Computed values

Crystal	Space group	Method	Bulk modulus [GPa]
ReMoS4	Pm	PET-OMat-S+D3(BJ) (machine-learned potential)	49
IrBaGe	P4/nmm	PBEsol	26